r2SCAN molecular dynamics gives the recoil ejection of F from the surface of p(2×2)-reconstructed Si(100) slab (initially adsorbate-free, tilted dimers) with F added at a surface density of 16.9 nm⁻² (kick along the outward normal to the F atom, which has 1 F-Si bond to the surface and is outermost, 1.18 nm² cell at 0 K, one trajectory after a recoil of 4.419 eV, the departing fragment being the kicked atoms with any ligands that hung on them, less any that have broken away) (remark: may be off, as the trajectory didn't conserve energy well) a Δz_frag at t = 8.28 fs of 0.53 Å, a Δz_frag at t = 18.48 fs of 1.04 Å, a Δz_frag at t = 44.38 fs of 1.56 Å, a Δz_frag at t = 58.98 fs of 2.04 Å, a Δz_frag at t = 129.97 fs of 2.54 Å and a Δz_frag at t = 168.86 fs of 3.01 Å.